{"formula": "Y3AsS2", "sg": "Immm", "case": "neutral B interstitial, 30-atom cell", "xc": "LDA", "DOS within ~0.4 eV of E_F [states/eV per atom]": 0.367}
{"formula": "Nb3Rh", "sg": "#123", "xc": "HSE06", "DOS within ~0.4 eV of E_F [states/eV per atom]": 0.648}
{"formula": "Pt4Se3S", "sg": "Pm-3m", "xc": "PBEsol", "DOS within ~0.4 eV of E_F [states/eV per atom]": 0.502, "modulus of rigidity (Hill average) [GPa]": 33.97, "isotropic Young's modulus in the Voigt–Reuss–Hill (VRH) scheme [GPa]": 95.10, "highest phonon frequency at q = 0 for the cell used in the calculation [cm⁻¹]": 216.1, "Poisson's ratio from the Hill-averaged bulk and shear moduli": 0.400, "polycrystalline P-wave velocity [km/s]": 4.005}
{"formula": "Fe5Co5PtNi", "sg": "#44", "case": "neutral iron vacancy (site 4 of 5), 24-atom supercell", "xc": "PBEsol", "DOS within ~0.4 eV of E_F [states/eV per atom]": 0.862, "spin polarization around the Fermi energy [%]": -44.40, "total spin magnetic moment of the cell [μB]": 42.95, "largest local magnetic moment (spin contribution) [μB]": 2.886}
{"formula": "RuSn2", "sg": "I4/mcm", "xc": "HSE06", "DOS within ~0.4 eV of E_F [states/eV per atom]": 0.454}
{"formula": "Pt3In8Ga", "sg": "#221", "xc": "HSE03", "DOS within ~0.4 eV of E_F [states/eV per atom]": 0.297}
{"formula": "MgAg2Ga5", "sg": "#55", "case": "substitutional silicon impurity at the gallium site (site 2 of 3), 1/20 substitution", "xc": "r2SCAN", "DOS within ~0.4 eV of E_F [states/eV per atom]": 0.297}
{"formula": "SrAuZnGa2", "sg": "I-4m2", "case": "neutral H interstitial, 25-atom cell", "xc": "PBEsol", "DOS within ~0.4 eV of E_F [states/eV per atom]": 0.396}